Computed values

Ba2 Cu1 Ni3 P8 in P4̄m2, -3.6% uniaxial strain along [110], other dimensions held | GAM | density of states N(E) averaged over approximately E_F ± 0.4 eV 0.319 states/eV per atom | energy relative to the unstrained structure 11.87 meV/atom | uniaxial tensile stress (negative in compression) -5.839 GPa